At the r2SCAN meta-GGA level, Ba2AgRhO6 (space group I4/m, no. 87) shows an electrons per atom (filled shells, O 2p) of 5.0 and a band centre from the Fermi level (filled shells, O 2p) of -2.55 eV.
At the r2SCAN meta-GGA level, KNa4CuO2S (space group P4/mmm, no. 123) shows a quadrupole coupling size (S) of 6.66 MHz and a highest NQR line (S) of 3.33 MHz.
According to r2SCAN meta-GGA, TiCu5Zn4 (space group P4/mmm, no. 123) has a mean Bader basin volume (Ti) of 11.1 Å³, a mean Bader basin volume (Cu) of 13.6 Å³ and a mean Bader basin volume (Zn) of 12.3 Å³.
According to r²SCAN+rVV10 shifted to the HSE06 gap, BaLaAs2S6 (space group P2_1/c, no. 14) has a theoretical onset above band gap of 0.57 eV, an onset of direct absorption at 10 per μm of 3.30 eV, a direct absorption at 589 nm of 0.00 per μm and an efficiency of an ideal solar cell 0.5 μm thick by direct absorption of 4.4 %.